{"formula": "VNbO4", "sg": "I-4m2", "case": "spins alternating (101) planes", "xc": "PBE+rVV10L", "remark": "doubtful: it includes the strain energy of another functional's geometry", "energy relative to the ferromagnetic start [meV per V atom]": 71.81}